Computed values

Formula & System & Functional & Remark & Result \\
\hline
Al-doped Σ13 (510)[001] symmetric tilt grain boundary in bcc Mo & solute on the roomiest Mo site, 0.76 nm² of boundary per solute atom & r²SCAN & this method missed its lab check & E$_{seg}$ relative to a substitutional site in bulk Mo (negative if bound) -0.09 eV \\
amorphous Zr2Al2O7 & reaction Al-O + HF → Al-F + H-O of one molecule with one Al-O bond, at one 1.85 Å bond picked as typical, with the attacked Al bonded to 6 O, and the leaving O to 2 Al and 1 Zr at angles of 111° and 114° to the bond & r²SCAN+rVV10 & a learned potential made the glass; other bonds change too; the molecule falls apart with no barrier; the attacked bond doesn't fully break & ZPVE contribution to the reaction energy ΔE$_r$ (w.r.t. the gas-phase reactant and guest-free glass) 0.12 eV \\
a vacancy of Te beside a vacancy of Te in the same plane in free-standing monolayer 2H-MoTe2 & - & r²SCAN+rVV10 & such values missed their lab check & (-1/-2) defect level above the top of the valence band 1.36 eV; (-1/-2) defect level below the bottom of the conduction band -0.19 eV; ε(-1/-2) − E$_{vac}$ -3.71 eV \\
non-crystalline Ga$_2$O$_3$ & O atom (bonded to 3 Ga; 4.00 Å from the defect) at an O vacancy holding two H (charge +2; as one H on metal and a hydroxyl; the missing O was bonded to 4 Ga; nearest metals Ga at 1.8 Å, Ga at 2.1 Å, Ga at 2.2 Å, Ga at 2.4 Å and Ga at 3.3 Å) & HSE06 on r²SCAN geometries & such values missed their lab check; a learned potential made the glass & ¹⁷O quadrupolar coupling constant C_Q 6.08 MHz \\
bare Cu(111) surface & Ge atom (bonded to 3 Cu of the surface) of reacted GeCl2 (split into Ge (on Cu) and 2 × Cl (on Cu)), surface coverage 1.14 nm⁻² & r²SCAN on r²SCAN+rVV10 geometries & other products may be lower & Bader atomic charge q(Ge) in the electronic ground state 0.19 e; q$_{Bader}$(Ge) with the core hole (hole charge included) -0.13 e; adsorbate's uptake of Bader electrons in response to core ionisation (overstates the charge transfer) 1.31 \\
low quartz (silicon dioxide) & vacancy–fluorine defect pair (Vac$_{\mathrm{O}}$–F$_{\mathrm{O}}$), charge +1, atom: O with 2 Si at 1.60 to 1.65 Å, 2.4 Å from the defect & HSE06 ΔSCF on r²SCAN geometries & such values missed their lab check & O 1s BE shift vs. pristine crystal 1.26 eV \\
a shorted capacitor of wurtzite AlN (0001) between Ir(001) electrodes & 8 cation planes thick, fcc Ir strained to fit the film, abrupt single-domain model & LDA on r²SCAN+rVV10 geometries & the same calculation in r2SCAN+rVV10 missed its lab check; includes any change in the interface's bonding & ΔΦ$_B$ for electrons (P away from electrode − P toward electrode) -0.47 eV \\
an N dangling bond (backed by three Ga) near the interface of Si3N4 on the polar faces of GaN & 0.8 Å into the GaN from interface 2, the N face, (000-1), of GaN against Si3N4, total charge 0, reaction: N-H + H′2 → N-H′ + HH′ & RPBE + transition-state theory with a kT/h prefactor & one path at one site in one model; more than one step, with one saddle converged; not checked against measurements & lg(k$_f$/s⁻¹), ZPE-corrected, at 125 °C -3.7; lg(k$_f$/s⁻¹), ZPE-corrected, at 400 °C 3.3; log10 k$_r$ (s⁻¹, ZPE-corrected, T = 125 °C) -3.7; log10 k$_r$ (s⁻¹, ZPE-corrected, T = 400 °C) 3.3 \\